Calculated properties

Task: estimate the DFT (r2SCAN) result for tantalum disilicide (P6_222) (C40, [0001](11-20) shear, all other σ_ij = 0).
Answer: shear modulus (at small strain) 151 GPa